{"formula": "Ce3Th2O9", "sg": "Cm, #8", "xc": "r2SCAN+U", "magnetic moment [μB per atom]": 0.14}
{"formula": "Cd2FeGeO4", "sg": "P1, #1", "xc": "r2SCAN+U", "formation energy per atom [eV/atom]": -1.32}
{"formula": "SrCe3Ti4O12", "sg": "Pm, #6", "xc": "r2SCAN+U", "spontaneous magnetization [T]": 0.28}
{"formula": "Fe3CoAs4", "sg": "Pm, #6", "xc": "r²SCAN", "max. atomic-sphere spin moment ms [Bohr magnetons]": 2.24}
{"formula": "BaPbGeS4", "sg": "P21/m", "xc": "r2SCAN+rVV10", "electron effective mass [m0]": 0.52}
{"formula": "Na3CeNp2Se6", "sg": "C2/m, #12", "xc": "r2SCAN+rVV10", "spontaneous magnetization [T]": 0.32}
{"formula": "Fr2KH3", "sg": "Immm, #71", "xc": "r2SCAN+rVV10 shifted to the HSE06 gap", "direct absorption edge (α = 1 μm⁻¹) [eV]": 3.16, "calculated absorption threshold measured from the band-gap energy [eV]": 0.07, "direct absorption edge (α = 10 μm⁻¹) [eV]": 3.67, "direct optical absorption coefficient α at λ = 589 nm [per μm]": 0.00, "ideal PCE at 0.5 μm absorber thickness (direct transitions only) [%]": 3.0}
{"formula": "Ca8PdN4", "sg": "F-43m, #216", "xc": "HSE", "calculated energy band gap [eV]": 0.25}
{"formula": "SrCl2·6H2O", "sg": "P321, #150", "measured": "density 1.96 g/cm³ (298 K)", "xc": "r2SCAN+rVV10", "modulus of elasticity in shear [GPa]": 10.7, "Young modulus [GPa]": 28.2, "Poisson's ratio": 0.31, "calculated density [g/cm3]": 2.05, "B [GPa]": 24.5, "universal elastic anisotropy index": 0.33}
{"formula": "Tl2BiFeO6", "sg": "C2/c, #15", "xc": "r2SCAN+U", "electron DOS effective mass [m0]": 3.8, "conduction band effective density of states Nc at 300 K [cm⁻³]": 1.8e+20, "gap to the next-higher conduction band in the same spin channel [eV]": 0.06, "hole effective mass mp* [m0]": 5.3, "hole DOS effective mass [m0]": 10, "effective valence band density of states (300 K) [cm⁻³]": 8e+20}
{"formula": "Zn2NiIrO6", "sg": "P21/c, #14", "xc": "r2SCAN+U shifted to the HSE06 gap", "calculated absorption threshold measured from the band-gap energy [eV]": 0.05, "direct absorption edge (α = 10 μm⁻¹) [eV]": 1.48, "direct optical absorption coefficient α at λ = 589 nm [per μm]": 56, "ideal PCE at 0.5 μm absorber thickness (direct transitions only) [%]": 31.6}
{"formula": "YFeRhSi2", "sg": "I-4m2, #119", "xc": "r²SCAN", "electron occupation of the 4d subshell per yttrium atom": 2.1, "occupied Y 4d band centre relative to EF [eV]": -2.83, "electron occupation of the 3d subshell per iron atom": 7.0, "occupied Fe 3d band centre relative to EF [eV]": -1.90, "electron occupation of the 4d subshell per rhodium atom": 8.4, "occupied Rh 4d band centre relative to EF [eV]": -3.46}